Calculated properties

Formula & Space group & Case & Functional & Remark & Result & observed \\
\hline
Al5As4Sb & Imm2 & - & DFT (PBEsol) & doubtful & mean electronic relative permittivity 10.15; long-wavelength refractive index (mean over directions) 3.186 & - \\
TlNaCdO2 & C2/m & - & DFT (PBEsol) & doubtful & mean electronic relative permittivity 6.579; long-wavelength refractive index (mean over directions) 2.565 & - \\
InTl$_{3}$Ba$_{4}$Sb$_{4}$ & Cm & - & DFT (PBEsol) & doubtful & mean electronic relative permittivity 14.99; long-wavelength refractive index (mean over directions) 3.872 & - \\
Li2GeO3 & P212121 & - & DFT (PBEsol) & - & mean electronic relative permittivity 3.041; long-wavelength refractive index (mean over directions) 1.744 & Li2GeO3 (orthorhombic, Cmc21): refractive index = 1.73 (at 589 nm, single value) \\
Na3Ag2AuF6 & C2/m & -1.6% biaxial strain in the (001) plane & r2SCAN+D3(BJ)-ATM & - & mean electronic relative permittivity 3.297; long-wavelength refractive index (mean over directions) 1.816 & - \\
AlSbO$_{4}$ (aluminium antimonate) & P3$_{1}$21 & in the AlAsO$_{4}$ lattice & r2SCAN+D4 & - & mean electronic relative permittivity 3.074; long-wavelength refractive index (mean over directions) 1.753; birefringence (extraordinary less ordinary index) 0.009 & - \\
In5Br3I2 & C2/m & - & DFT (r2SCAN) & - & mean electronic relative permittivity 6.027; long-wavelength refractive index (mean over directions) 2.455 & - \\
ordered CdS$_{0.75}$Se$_{0.25}$ & Pmm2 & - & DFT (PBEsol) & doubtful & mean electronic relative permittivity 6.840 & - \\